{"formula": "cesium lead iodide dibromide", "sg": "P4/mbm", "xc": "r²SCAN", "bulk modulus [GPa]": 19}
{"formula": "Sc5Si3", "sg": "P6_3/mcm", "case": "(11-22)-oriented surface", "xc": "r²SCAN", "surface energy [J/m²]": 1.50}
{"formula": "Ca3CuAg", "sg": "P21/m", "case": "(102) surface", "xc": "r2SCAN+rVV10", "surface energy [J/m²]": 0.73}
{"formula": "AuBPd4", "sg": "C2/c", "case": "(20-1)-oriented surface", "xc": "r²SCAN", "surface energy [J/m²]": 1.46}
{"formula": "Ba2SrMoO6", "sg": "P21/c", "xc": "r²SCAN", "energy of formation [eV per atom]": -2.88}
{"formula": "PPd2Pt", "sg": "Pnma", "case": "(011)-oriented surface", "xc": "RPBE", "adsorption energy of H by RPBE [eV]": -0.15}
{"formula": "Br6CdZr", "sg": "P-31c", "xc": "r2SCAN+U, scaled to measurement", "energy of Mn²⁺'s emission from r2SCAN+U [eV]": 1.90}
{"formula": "Mo2N7Sr5", "sg": "P-1", "xc": "r²SCAN", "bulk modulus [GPa]": 71}
{"formula": "Al24Ca16Cr3O64Sb", "sg": "I-4", "xc": "r²SCAN", "energy of formation [eV per atom]": -3.08}
{"formula": "D03 Ta3W", "case": "metal: Al", "xc": "r²SCAN", "reduction limit against Al [V]": 0.29, "capacity for Al of the first step of reduction [mAh/g]": 55}
{"formula": "Ag2HgGeTe3S", "sg": "Cm", "case": "interstitial Cu", "xc": "the study of a defect (r2SCAN+rVV10, against HSE06's band edges)", "defect's formation energy in mid-gap, under the growth that favours it [eV]": 0.90, "interstitial's formation energy in mid-gap, from its element [eV]": 0.53}
{"formula": "In2S4Te", "sg": "I4/m", "xc": "HSE06", "theoretical band gap [eV]": 2.39}
{"formula": "fayalite (iron orthosilicate)", "xc": "r2SCAN+U", "magnetisation [T]": 0.00, "lead of parallel spins over the best other order [meV per magnetic atom]": -15}
{"formula": "Ti3ReTc2", "sg": "P4/mmm", "xc": "r²SCAN", "net moment [μB per atom]": 0.00}
{"formula": "ZrSbH", "sg": "P4/nmm", "xc": "r²SCAN", "bulk modulus [GPa]": 106}
{"formula": "PbSn4Te5", "sg": "I4/mmm", "case": "(110)-oriented surface", "xc": "HSE06, as a correction to r2SCAN+rVV10", "remark": "about 0.7 eV more on a face of like energy", "ionisation energy by HSE06 [eV]": 4.03, "electron affinity by HSE06 at the most stable face [eV]": 3.68}
{"formula": "CdMg4Te5", "sg": "P3m1", "case": "Si dopant on a Te site", "xc": "the study of a defect (r2SCAN+rVV10, against HSE06's band edges)", "defect's formation energy in mid-gap, under the growth that favours it [eV]": 2.60}
{"formula": "Ni3ScSi2", "sg": "C2/m", "case": "(201)-oriented surface", "xc": "r²SCAN", "surface energy [J/m²]": 2.05}
{"formula": "Ag2HgS2Se2Si", "sg": "C2", "xc": "r²SCAN", "density [g/cm³]": 5.80, "energy above competing phases [meV/atom]": 37, "cohesive energy [eV/atom]": 3.09}
{"formula": "B2BiO6Sc", "sg": "R-3", "xc": "r²SCAN", "binding energy of a hydrogen-like acceptor [meV]": 148.6, "orbital radius of a hydrogen-like acceptor [Å]": 2.8, "binding energy of a hydrogen-like donor [meV]": 77.1, "orbital radius of a hydrogen-like donor [Å]": 4.9, "static permittivity that screens a point charge": 20.0}
{"formula": "pucherite (BVO)", "xc": "an optimally tuned hybrid (PBE-based)", "tuned share of exact exchange at short range [%]": 18.6, "spread of the Wannier function that it's tuned on [Å²]": 1.10}
{"formula": "Ca4MnO5", "sg": "C2/m", "xc": "r2SCAN+U", "net moment [μB per atom]": 0.00}
{"formula": "AgBHg2Se4", "sg": "I-4", "xc": "r2SCAN+rVV10", "volume [Å³ per atom]": 23.7}
{"formula": "CaO5Sr4", "sg": "R-3m", "xc": "HSE06", "theoretical least direct gap [eV]": 4.99, "density [g/cm³]": 4.76, "energy above competing phases [meV/atom]": 17}
{"formula": "DySbSeTe2", "sg": "R3m", "xc": "the RPA on parting layers (on PBEsol's orbitals, with r2SCAN+rVV10's spacing and relaxation)", "exfoliation energy by the RPA [meV/Å²]": 29.1}
{"formula": "Ti15TcN8", "sg": "Imm2", "xc": "r²SCAN", "energy of formation [eV per atom]": -1.39}
{"formula": "GdBiS3", "sg": "Pnma", "xc": "r2SCAN+rVV10", "remark": "the magnetic order is undecided", "net moment [μB per atom]": 0.00}
{"formula": "O2ZnZr4", "sg": "Cmcm", "case": "(001)-oriented surface", "xc": "r²SCAN", "work function [eV]": 3.13}
{"formula": "aluminum tungstate", "sg": "Pbcn", "xc": "r²SCAN", "energy of formation [eV per atom]": -2.59}
{"formula": "PdHf15N8", "sg": "Imm2", "xc": "r²SCAN", "energy of formation [eV per atom]": -1.24}
{"formula": "Mg2SeTe", "sg": "R3m", "case": "Cu interstitial defect", "xc": "the study of a defect in DD-RSH-CAM (with r2SCAN+rVV10's lattice and size correction)", "defect's donor level by DD-RSH-CAM, below the conduction-band bottom [eV]": 0.33, "defect's acceptor level by DD-RSH-CAM, above the valence-band top [eV]": 3.08, "defect's deepest level by DD-RSH-CAM, from the nearer band edge [eV]": 0.33}
{"formula": "Fe2GeO5", "sg": "P-1", "xc": "r2SCAN+U", "energy of formation [eV per atom]": -1.75}